Simulation summary

| Formula | System | Method | Remark | Upper-bound log10 k(p→∞) at 200 °C, with k in s⁻¹ | Upper-bound log10 k(p→∞) at 300 °C, with k in s⁻¹ | Upper-bound log10 k(p→∞) at 400 °C, with k in s⁻¹ |
|---|---|---|---|---|---|---|
| gas-phase reaction [AlCl2(SMe)]2 → 2 AlCl2(SMe) | - | a collision-limit estimate on ωB97M-V//PBE0-D3(BJ) | not checked against measurements | -2.4 | 1.4 | 4.1 |
| the gas-phase reaction WCl5(NMe2) → WCl5 + NMe2 | - | a collision-limit estimate on PBE0-D3(BJ) | not checked against measurements; spin-orbit coupling is treated only roughly | -2.4 | 1.3 | 4.0 |
| gas-phase reaction PHCl2 → PCl2 + H | - | a collision-limit estimate on PBE0-D3(BJ) | not checked against measurements | -15.3 | -9.8 | -5.8 |
| gas-phase reaction WO → W + O | - | a collision-limit estimate on r2SCAN-D4//PBE0-D3(BJ) | not checked against measurements; spin-orbit coupling is treated only roughly; a ground state's spin is unsure | -56.2 | -43.6 | -34.7 |
| gas-phase reaction SiCl3(acac) → SiCl2(acac) + Cl | acac: acetylacetonato | a collision-limit estimate on PBE0-D3(BJ) | not checked against measurements | -13.7 | -8.3 | -4.6 |
| gas-phase reaction AsI3 → AsI2 + I | - | a collision-limit estimate on r2SCAN-D4//PBE0-D3(BJ) | not checked against measurements | -2.7 | 0.8 | 3.2 |
| gas-phase reaction TeMeCl → TeCl + Me | - | a collision-limit estimate on PBE0-D3(BJ) | not checked against measurements; spin-orbit coupling is treated only roughly | -7.1 | -2.9 | 0.1 |
| gas-phase reaction TiCl3(NEt2) → TiCl3 + NEt2 | - | a collision-limit estimate on PBE0-D3(BJ) | not checked against measurements | -12.6 | -7.0 | -3.1 |
| the gas-phase reaction [GaH2(OtBu)]2 → 2 GaH2(OtBu) | - | a collision-limit estimate on CCSD(T)//PBE0-D3(BJ) | not checked against measurements | -1.9 | 2.0 | 4.8 |
| the gas-phase reaction AsH2Me → AsH2 + Me | - | a collision-limit estimate on ωB97M-V//PBE0-D3(BJ) | not checked against measurements | -11.1 | -6.0 | -2.5 |
| gas-phase reaction Fe(CO)4(NH3) → Fe(CO)4 + NH3 | - | a collision-limit estimate on ωB97M-V//PBE0-D3(BJ) | not checked against measurements; unsure, as CCSD(T) disagrees; a ground state's spin is unsure | 9.2 | 10.9 | 12.0 |
| gas-phase reaction GeMe2F2 → GeMeF2 + Me | - | a collision-limit estimate on r2SCAN-D4//PBE0-D3(BJ) | not checked against measurements | -16.2 | -10.1 | -5.8 |